rev-vdW-DF2 predicts that Al(CH3)2F(a) → Al(CH3)2(a) + F(a) on the W(110) facet has a length of the breaking Al-F bond in the transition state of 3.31 angstrom, an imaginary frequency of the transition state (magnitude, rigid slab) of 76 cm^-1, a net QTAIM charge on the adsorbate in the transition state of -0.35 e and a zero-point vibrational energy correction to the forward reaction barrier of 0.00 eV.
rev-vdW-DF2 gives Al(CH3)3F(a) → Al(CH3)3(a) + F(a) on the Mo(111) facet (remark: the saddle is mainly another motion than the bond's breaking) a length of the breaking Al-F bond in the transition state of 1.83 angstrom, an imaginary frequency of the transition state (magnitude, rigid slab) of 47 cm^-1, a net QTAIM charge on the adsorbate in the transition state of -0.71 e and a zero-point vibrational energy correction to the forward reaction barrier of -0.02 eV.
rev-vdW-DF2 predicts that the dissociation of adsorbed AlFI into adsorbed AlI and F on the Al/Ir-terminated IrAl(110) surface has a length of the breaking Al-F bond in the transition state of 3.13 angstrom, an imaginary frequency of the transition state (magnitude, rigid slab) of 26 cm^-1, a net QTAIM charge on the adsorbate in the transition state of 0.22 e and a zero-point vibrational energy correction to the forward reaction barrier of -0.02 eV.
rev-vdW-DF2 predicts that the dissociation of adsorbed AlHF into adsorbed AlH and F on the Al/Co-terminated CoAl(110) surface has a length of the breaking Al-F bond in the transition state of 2.72 angstrom, an imaginary frequency of the transition state (magnitude, rigid slab) of 126 cm^-1, a net QTAIM charge on the adsorbate in the transition state of 0.05 e and a zero-point vibrational energy correction to the forward reaction barrier of -0.02 eV.
rev-vdW-DF2 predicts that Al(C2H5)2F_ad → Al(C2H5)2_ad + F_ad on Al-terminated γ-TiAl (110) (remark: a reactant or product has no intact minimum) has a length of the breaking Al-F bond in the transition state of 3.66 angstrom, an imaginary frequency of the transition state (magnitude, rigid slab) of 42 cm^-1, a net QTAIM charge on the adsorbate in the transition state of -1.42 e and a zero-point vibrational energy correction to the forward reaction barrier of -0.02 eV.
rev-vdW-DF2 predicts that Al(CH3)F2(ads) → Al(CH3)F(ads) + F(ads) on Al-terminated Al3Ta(110) has a length of the breaking Al-F bond in the transition state of 2.66 angstrom, an imaginary frequency of the transition state (magnitude, rigid slab) of 106 cm^-1 and a zero-point vibrational energy correction to the forward reaction barrier of -0.02 eV.
rev-vdW-DF2 predicts that F transfer from Al(CH3CH(CH2)CH3)3F* to the Al/Rh-terminated RhAl(110) surface to give Al(CH3CH(CH2)CH3)3* and F* has a length of the breaking Al-F bond in the transition state of 2.79 angstrom, an imaginary frequency of the transition state (magnitude, rigid slab) of 54 cm^-1, a net QTAIM charge on the adsorbate in the transition state of -0.84 e and a zero-point vibrational energy correction to the forward reaction barrier of -0.07 eV.
rev-vdW-DF2 predicts that AlHF2(a) → AlHF(a) + F(a) on the Ru(0001) facet has a length of the breaking Al-F bond in the transition state of 2.74 angstrom, an imaginary frequency of the transition state (magnitude, rigid slab) of 99 cm^-1, a net QTAIM charge on the adsorbate in the transition state of 0.05 e and a zero-point vibrational energy correction to the forward reaction barrier of -0.03 eV.